Relaxed structures from a DFT study of a neutral Mg atom on Ga's site in clean GaP(110)

They can include metastable forms and reference structures, such as a clean host or a free molecule. Learned potentials proposed many of the starting structures, and made any amorphous part.

A slab (Ga53H12MgP54, net moment 1 μB), relaxed in r2SCAN+rVV10 with the first 24 atoms held:
120
Lattice="11.5332 0 0 0 10.8736 0 0 0 30" pbc="T T F"
H 1.922 3.625 6
H 5.767 3.625 6
H 9.611 3.625 6
H 1.922 9.062 6
H 5.767 9.062 6
H 9.611 9.062 6
H 0 0.534 6.114
H 3.844 0.534 6.114
H 7.689 0.534 6.114
H 0 5.97 6.114
H 3.844 5.97 6.114
H 7.689 5.97 6.114
P 0 1.359 7.282
P 3.844 1.359 7.282
P 7.689 1.359 7.282
Ga 1.922 2.718 7.282
Ga 5.767 2.718 7.282
Ga 9.611 2.718 7.282
P 0 6.796 7.282
P 3.844 6.796 7.282
P 7.689 6.796 7.282
Ga 1.922 8.155 7.282
Ga 5.767 8.155 7.282
Ga 9.611 8.155 7.282
P 1.922 4.007 9.224
P 5.766 4.008 9.223
P 9.611 4.009 9.222
Ga 0.001 5.367 9.167
Ga 3.844 5.367 9.167
Ga 7.688 5.367 9.168
P 1.922 9.445 9.222
P 5.766 9.445 9.223
P 9.611 9.445 9.222
Ga 0 10.804 9.168
Ga 3.844 10.805 9.17
Ga 7.689 10.803 9.167
P 0 1.287 11.102
P 3.845 1.286 11.106
P 7.689 1.286 11.101
Ga 1.923 2.646 11.134
Ga 5.766 2.646 11.132
Ga 9.611 2.646 11.13
P 0.001 6.723 11.101
P 3.844 6.723 11.101
P 7.688 6.724 11.102
Ga 1.923 8.083 11.13
Ga 5.766 8.083 11.133
Ga 9.611 8.082 11.131
P 1.923 4.006 13.05
P 5.766 4.006 13.046
P 9.61 4.009 13.042
Ga 0.002 5.366 13.031
Ga 3.845 5.366 13.031
Ga 7.687 5.367 13.032
P 1.923 9.445 13.043
P 5.765 9.443 13.048
P 9.611 9.443 13.045
Ga 0 10.803 13.032
Ga 3.844 10.804 13.04
Ga 7.688 10.8 13.029
P 0 1.289 14.959
P 3.845 1.285 14.972
P 7.687 1.286 14.955
Ga 1.924 2.646 14.969
Ga 5.765 2.647 14.965
Ga 9.609 2.644 14.954
P 0.002 6.724 14.958
P 3.844 6.722 14.959
P 7.688 6.724 14.961
Ga 1.924 8.085 14.958
Ga 5.764 8.083 14.966
Ga 9.612 8.081 14.96
P 1.924 4.005 16.888
P 5.765 4.004 16.882
P 9.608 4.013 16.865
Ga 0.003 5.364 16.886
Ga 3.846 5.368 16.891
Ga 7.68 5.37 16.893
P 5.764 9.448 16.883
P 9.615 9.448 16.874
P 1.925 9.454 16.869
Ga 0.002 10.81 16.891
Ga 3.847 10.816 16.917
Ga 7.689 10.803 16.884
P 0.004 1.275 18.831
P 7.686 1.296 18.803
Ga 1.93 2.644 18.804
Ga 9.62 2.645 18.766
Ga 5.758 2.668 18.819
P 0.004 6.706 18.817
P 3.834 6.718 18.819
P 7.687 6.725 18.821
Ga 1.912 8.084 18.768
Ga 5.756 8.088 18.795
Ga 9.615 8.074 18.775
P 3.85 1.277 18.864
P 5.783 4.024 20.729
P 9.623 4.059 20.674
P 1.92 9.448 20.694
P 9.61 9.447 20.712
P 5.747 9.474 20.732
Ga 7.687 10.803 20.744
P 1.94 3.987 20.758
Ga 0.036 5.381 20.801
Ga 3.864 5.376 20.789
Ga 7.669 5.394 20.795
Ga 11.531 10.806 20.806
Ga 3.819 10.851 20.879
Ga 9.728 2.326 22.184
Ga 1.925 7.717 22.233
Ga 5.769 7.711 22.237
Ga 9.616 7.697 22.235
Ga 1.9 2.216 22.293
P 7.719 1.352 22.618
Mg 5.466 2.452 22.617
P 3.847 6.579 22.842
P 11.502 1.111 22.877
P 0.008 6.575 22.852
P 7.691 6.58 22.855
P 3.625 0.933 23.01

A slab (Ga53H12MgP54, net moment 0.9 μB), relaxed in r2SCAN+rVV10 with the first 24 atoms held:
120
Lattice="11.5332 0 0 0 10.8736 0 0 0 30" pbc="T T F"
H 1.922 3.625 6
H 5.767 3.625 6
H 9.611 3.625 6
H 1.922 9.062 6
H 5.767 9.062 6
H 9.611 9.062 6
H 0 0.534 6.114
H 3.844 0.534 6.114
H 7.689 0.534 6.114
H 0 5.97 6.114
H 3.844 5.97 6.114
H 7.689 5.97 6.114
P 0 1.359 7.282
P 3.844 1.359 7.282
P 7.689 1.359 7.282
Ga 1.922 2.718 7.282
Ga 5.767 2.718 7.282
Ga 9.611 2.718 7.282
P 0 6.796 7.282
P 3.844 6.796 7.282
P 7.689 6.796 7.282
Ga 1.922 8.155 7.282
Ga 5.767 8.155 7.282
Ga 9.611 8.155 7.282
P 1.922 4.009 9.221
P 5.767 4.009 9.221
P 9.611 4.009 9.222
Ga 0 5.368 9.169
Ga 3.844 5.368 9.169
Ga 7.689 5.368 9.169
P 1.922 9.445 9.223
P 5.767 9.445 9.223
P 9.611 9.446 9.222
Ga 0 10.805 9.169
Ga 3.844 10.805 9.169
Ga 7.689 10.805 9.169
P 0 1.289 11.102
P 3.844 1.288 11.101
P 7.688 1.289 11.102
Ga 1.923 2.649 11.133
Ga 5.766 2.649 11.132
Ga 9.611 2.649 11.133
P 0 6.726 11.101
P 3.844 6.726 11.101
P 7.689 6.726 11.101
Ga 1.922 8.086 11.136
Ga 5.767 8.086 11.136
Ga 9.611 8.086 11.134
P 1.922 4.011 13.043
P 5.767 4.012 13.043
P 9.611 4.011 13.044
Ga 0 5.372 13.035
Ga 3.844 5.372 13.036
Ga 7.689 5.372 13.035
P 1.923 9.447 13.049
P 5.766 9.447 13.048
P 9.611 9.45 13.045
Ga 0.002 10.808 13.036
Ga 3.844 10.809 13.037
Ga 7.687 10.808 13.036
P 0.002 1.291 14.96
P 3.844 1.29 14.96
P 7.686 1.291 14.961
Ga 9.611 2.647 14.961
Ga 1.925 2.654 14.965
Ga 5.764 2.654 14.965
P -0.001 6.734 14.957
P 3.844 6.732 14.959
P 7.69 6.734 14.957
Ga 1.924 8.096 14.978
Ga 5.765 8.096 14.978
Ga 9.611 8.095 14.967
P 1.916 4.029 16.866
P 5.773 4.029 16.866
P 9.611 4.01 16.87
Ga 3.844 5.384 16.901
Ga 7.696 5.381 16.893
Ga 11.526 5.381 16.893
P 1.928 9.46 16.888
P 5.76 9.46 16.888
P 9.611 9.459 16.878
Ga 0.005 10.817 16.905
Ga 3.844 10.845 16.93
Ga 7.684 10.817 16.905
P 0.007 1.281 18.834
P 3.845 1.309 18.839
P 7.682 1.281 18.834
Ga 9.611 2.639 18.783
Ga 1.936 2.656 18.774
Ga 5.753 2.656 18.774
P 3.844 6.737 18.821
P 7.693 6.724 18.817
P 11.529 6.724 18.817
Ga 1.916 8.107 18.818
Ga 5.773 8.107 18.818
Ga 9.611 8.101 18.799
P 1.92 4.042 20.69
P 5.769 4.042 20.69
P 9.611 4.027 20.695
P 1.888 9.439 20.748
P 5.801 9.439 20.748
P 9.611 9.468 20.732
Ga 3.844 5.399 20.8
Ga 7.692 5.392 20.801
Ga 11.529 5.391 20.801
Ga 0.003 10.815 20.831
Ga 7.685 10.816 20.831
Mg 3.844 0.057 21.068
Ga 9.611 2.292 22.241
Ga 1.887 7.69 22.239
Ga 5.801 7.69 22.239
Ga 9.611 7.703 22.248
Ga 1.953 2.388 22.333
Ga 5.735 2.389 22.333
P 0.015 1.197 22.839
P 7.673 1.197 22.839
P 3.844 6.591 22.835
P 7.708 6.545 22.868
P 11.513 6.544 22.868
P 3.844 1.455 23.189

A slab (Ga53H12MgP54, net moment 0.8 μB), relaxed in r2SCAN+rVV10 with the first 24 atoms held:
120
Lattice="11.5332 0 0 0 10.8736 0 0 0 30" pbc="T T F"
H 1.922 3.625 6
H 5.767 3.625 6
H 9.611 3.625 6
H 1.922 9.062 6
H 5.767 9.062 6
H 9.611 9.062 6
H 0 0.534 6.114
H 3.844 0.534 6.114
H 7.689 0.534 6.114
H 0 5.97 6.114
H 3.844 5.97 6.114
H 7.689 5.97 6.114
P 0 1.359 7.282
P 3.844 1.359 7.282
P 7.689 1.359 7.282
Ga 1.922 2.718 7.282
Ga 5.767 2.718 7.282
Ga 9.611 2.718 7.282
P 0 6.796 7.282
P 3.844 6.796 7.282
P 7.689 6.796 7.282
Ga 1.922 8.155 7.282
Ga 5.767 8.155 7.282
Ga 9.611 8.155 7.282
P 1.923 4.009 9.223
P 5.767 4.011 9.216
P 9.61 4.009 9.223
Ga 0 5.368 9.17
Ga 3.844 5.37 9.17
Ga 7.689 5.37 9.17
P 1.921 9.445 9.222
P 5.767 9.444 9.223
P 9.612 9.445 9.222
Ga 0 10.806 9.17
Ga 3.844 10.804 9.17
Ga 7.689 10.804 9.17
P 0 1.294 11.1
P 3.845 1.287 11.103
P 7.688 1.287 11.103
Ga 1.926 2.65 11.135
Ga 5.767 2.649 11.122
Ga 9.607 2.65 11.135
P 0 6.723 11.104
P 3.843 6.726 11.104
P 7.69 6.726 11.104
Ga 1.921 8.087 11.135
Ga 5.766 8.087 11.138
Ga 9.612 8.087 11.135
P 5.767 4.008 13.026
Ga 0 5.359 13.033
Ga 3.846 5.371 13.04
Ga 7.687 5.371 13.04
P 1.918 9.455 13.042
P 5.766 9.451 13.049
P 9.615 9.455 13.042
Ga 0 10.818 13.036
Ga 3.845 10.814 13.045
Ga 7.688 10.814 13.045
P 1.926 4.005 13.05
P 9.607 4.006 13.05
P 0 1.294 14.967
P 3.85 1.291 14.973
P 7.683 1.291 14.973
Ga 1.928 2.651 14.979
Ga 5.766 2.677 14.965
Ga 9.604 2.651 14.978
P 0 6.712 14.957
P 3.833 6.747 14.953
P 7.7 6.747 14.954
Ga 1.907 8.088 14.954
Ga 5.766 8.094 14.975
Ga 9.626 8.088 14.954
P 5.767 4.078 16.814
P 1.931 4.02 16.888
P 9.602 4.02 16.888
Ga 0 5.367 16.905
Ga 3.852 5.396 16.892
Ga 7.681 5.396 16.893
P 1.909 9.435 16.869
P 9.624 9.435 16.869
P 5.766 9.456 16.886
Ga 0 10.817 16.908
Ga 3.825 10.806 16.918
Ga 7.708 10.806 16.918
P 3.778 1.23 18.843
P 7.754 1.23 18.843
P 0 1.302 18.829
Ga 1.931 2.643 18.802
Ga 9.602 2.643 18.802
P 0 6.714 18.835
Ga 1.923 8.086 18.796
Ga 5.766 8.094 18.804
Ga 9.609 8.086 18.796
Mg 5.766 2.698 18.851
P 3.846 6.718 18.852
P 7.687 6.718 18.852
P 1.932 4.043 20.73
P 9.601 4.043 20.73
P 1.905 9.455 20.726
P 5.766 9.482 20.723
P 9.628 9.456 20.726
Ga 0 5.39 20.829
Ga 0 10.839 20.804
Ga 3.821 10.823 20.818
Ga 7.712 10.824 20.818
P 5.766 4.122 20.891
Ga 3.84 5.433 20.888
Ga 7.692 5.433 20.888
Ga 1.927 2.29 22.251
Ga 5.766 2.32 22.292
Ga 9.605 2.29 22.251
Ga 1.901 7.747 22.283
Ga 9.631 7.747 22.283
Ga 5.766 7.766 22.281
P 0 1.161 22.848
P 3.842 1.154 22.858
P 7.69 1.155 22.858
P -0.001 6.581 22.878
P 3.828 6.665 22.916
P 7.704 6.665 22.916

A slab (Ga53H12MgP54, net moment 0.7 μB), relaxed in r2SCAN+rVV10 with the first 24 atoms held:
120
Lattice="11.5332 0 0 0 10.8736 0 0 0 30" pbc="T T F"
H 1.922 3.625 6
H 5.767 3.625 6
H 9.611 3.625 6
H 1.922 9.062 6
H 5.767 9.062 6
H 9.611 9.062 6
H 0 0.534 6.114
H 3.844 0.534 6.114
H 7.689 0.534 6.114
H 0 5.97 6.114
H 3.844 5.97 6.114
H 7.689 5.97 6.114
P 0 1.359 7.282
P 3.844 1.359 7.282
P 7.689 1.359 7.282
Ga 1.922 2.718 7.282
Ga 5.767 2.718 7.282
Ga 9.611 2.718 7.282
P 0 6.796 7.282
P 3.844 6.796 7.282
P 7.689 6.796 7.282
Ga 1.922 8.155 7.282
Ga 5.767 8.155 7.282
Ga 9.611 8.155 7.282
P 1.921 4.01 9.222
P 5.768 4.01 9.222
P 9.611 4.006 9.224
Ga 3.844 5.37 9.173
Ga 7.69 5.37 9.17
Ga 11.532 5.37 9.17
P 1.923 9.443 9.223
P 5.766 9.443 9.223
P 9.611 9.45 9.22
Ga 0.003 10.805 9.17
Ga 3.844 10.803 9.159
Ga 7.685 10.805 9.17
P 0.003 1.283 11.106
P 3.844 1.287 11.078
P 7.685 1.283 11.106
Ga 1.924 2.65 11.136
Ga 9.611 2.637 11.131
Ga 5.764 2.65 11.136
P 3.844 6.728 11.106
P 7.694 6.732 11.1
P 11.528 6.732 11.1
Ga 1.921 8.091 11.143
Ga 5.767 8.091 11.143
Ga 9.611 8.097 11.136
P 1.91 4.028 13.037
P 5.779 4.028 13.037
P 9.611 3.991 13.044
Ga 3.844 5.375 13.043
Ga 7.705 5.368 13.025
Ga 11.516 5.368 13.025
Ga 0.005 10.807 13.049
Ga 3.844 10.831 13.026
Ga 7.682 10.807 13.049
P 1.927 9.446 13.058
P 5.761 9.446 13.057
P 9.611 9.449 13.056
P 3.844 1.351 14.884
P 0.007 1.293 14.975
P 7.681 1.293 14.975
Ga 9.61 2.642 14.977
Ga 1.928 2.669 14.957
Ga 5.759 2.669 14.956
P 3.844 6.73 14.969
P 7.703 6.704 14.956
P 11.518 6.704 14.956
Ga 1.899 8.074 14.981
Ga 5.788 8.074 14.98
Ga 9.61 8.088 14.979
P 1.924 4.016 16.894
P 5.763 4.016 16.894
P 9.61 4.014 16.891
Ga 0.001 5.378 16.915
Ga 3.843 5.385 16.911
Ga 7.685 5.378 16.915
P 1.85 9.391 16.886
P 5.837 9.39 16.886
P 9.61 9.458 16.888
Ga 0.003 10.798 16.911
Mg 3.844 10.832 16.924
Ga 7.684 10.798 16.911
P 0.008 1.299 18.836
P 7.679 1.299 18.836
Ga 1.932 2.684 18.842
Ga 5.754 2.684 18.841
Ga 9.61 2.655 18.809
P 3.843 6.728 18.848
Ga 1.903 8.087 18.803
Ga 5.782 8.087 18.803
Ga 9.609 8.094 18.8
P 3.843 1.356 18.944
P 7.699 6.706 18.865
P 11.52 6.706 18.866
P 1.931 9.492 20.727
P 5.755 9.492 20.727
P 9.61 9.49 20.719
P 9.61 4.026 20.752
P 1.908 4.063 20.77
P 5.778 4.063 20.77
Ga 3.843 5.412 20.839
Ga 0.005 10.846 20.817
Ga 7.681 10.846 20.817
Ga 3.843 0.013 20.876
Ga 7.703 5.407 20.863
Ga 11.516 5.406 20.863
Ga 1.93 2.306 22.29
Ga 5.755 2.305 22.29
Ga 9.609 2.278 22.274
Ga 1.918 7.755 22.26
Ga 5.767 7.755 22.26
Ga 9.609 7.766 22.266
P 0.005 1.157 22.873
P 7.68 1.156 22.873
P 3.843 6.63 22.875
P 7.694 6.637 22.887
P 11.525 6.637 22.887
P 3.843 1.183 22.952

A slab (Ga53H12MgP54, net moment 0.7 μB), relaxed in r2SCAN+rVV10 with the first 24 atoms held:
120
Lattice="11.5332 0 0 0 10.8736 0 0 0 30" pbc="T T F"
H 1.922 3.625 6
H 5.767 3.625 6
H 9.611 3.625 6
H 1.922 9.062 6
H 5.767 9.062 6
H 9.611 9.062 6
H 0 0.534 6.114
H 3.844 0.534 6.114
H 7.689 0.534 6.114
H 0 5.97 6.114
H 3.844 5.97 6.114
H 7.689 5.97 6.114
P 0 1.359 7.282
P 3.844 1.359 7.282
P 7.689 1.359 7.282
Ga 1.922 2.718 7.282
Ga 5.767 2.718 7.282
Ga 9.611 2.718 7.282
P 0 6.796 7.282
P 3.844 6.796 7.282
P 7.689 6.796 7.282
Ga 1.922 8.155 7.282
Ga 5.767 8.155 7.282
Ga 9.611 8.155 7.282
P 1.909 4.025 9.213
P 5.78 4.026 9.213
P 9.611 3.994 9.225
Ga 3.844 5.371 9.174
Ga 7.702 5.366 9.162
Ga 11.519 5.366 9.162
P 1.925 9.439 9.229
P 5.763 9.439 9.229
P 9.611 9.444 9.228
Ga 0.005 10.804 9.175
Ga 3.844 10.82 9.165
Ga 7.683 10.804 9.175
P 3.844 1.346 11.025
P 0.007 1.286 11.115
P 7.681 1.286 11.114
Ga 9.61 2.636 11.143
Ga 1.928 2.663 11.12
Ga 5.758 2.663 11.119
P 3.843 6.725 11.11
P 7.703 6.703 11.101
P 11.518 6.703 11.1
Ga 1.9 8.073 11.146
Ga 5.786 8.072 11.146
Ga 9.61 8.087 11.145
Ga -0.001 5.367 13.049
Ga 3.843 5.374 13.046
Ga 7.685 5.367 13.049
Ga 0.003 10.79 13.047
Ga 7.683 10.79 13.047
P 1.923 4.006 13.061
P 5.764 4.006 13.061
P 9.61 4.001 13.06
P 1.851 9.382 13.059
P 5.837 9.381 13.058
P 9.61 9.451 13.06
Mg 3.844 10.825 13.055
P 0.007 1.297 14.973
P 7.678 1.297 14.973
Ga 9.609 2.645 14.983
Ga 1.928 2.676 15.012
Ga 5.756 2.676 15.012
P 3.842 6.733 14.979
P 7.7 6.711 14.994
P 11.517 6.71 14.994
Ga 1.9 8.081 14.977
Ga 5.783 8.081 14.979
Ga 9.608 8.093 14.979
P 3.843 1.357 15.072
P 1.907 4.046 16.92
P 5.777 4.047 16.92
P 9.608 4.01 16.907
Ga 3.842 5.393 16.918
Ga 7.701 5.389 16.939
Ga 11.515 5.388 16.939
P 1.925 9.463 16.894
P 5.758 9.463 16.895
P 9.609 9.465 16.895
Ga 0.003 10.824 16.91
Ga 7.68 10.824 16.91
Ga 3.841 10.852 16.944
Ga 1.921 2.669 18.82
Ga 5.761 2.669 18.819
Ga 9.608 2.655 18.818
Ga 1.92 8.113 18.811
Ga 5.763 8.113 18.811
Ga 9.608 8.118 18.816
P 0.001 1.292 18.853
P 3.842 1.295 18.895
P 7.682 1.292 18.853
P 3.842 6.74 18.854
P 7.691 6.745 18.863
P 11.526 6.745 18.863
P 9.608 4.046 20.744
P 9.608 9.491 20.749
P 1.918 4.05 20.751
P 5.765 4.05 20.751
Ga 3.841 5.412 20.836
Ga 7.687 5.412 20.842
Ga 11.528 5.412 20.841
P 1.921 9.485 20.752
P 5.761 9.485 20.752
Ga 0 10.848 20.841
Ga 7.682 10.848 20.841
Ga 3.841 10.851 20.872
Ga 1.922 2.308 22.283
Ga 5.76 2.308 22.283
Ga 9.607 2.304 22.273
Ga 1.917 7.737 22.275
Ga 5.765 7.737 22.275
Ga 9.607 7.742 22.273
P 3.841 1.182 22.916
P 7.685 1.175 22.886
P 11.531 1.175 22.886
P 3.841 6.608 22.885
P 7.688 6.609 22.889
P 11.527 6.609 22.889
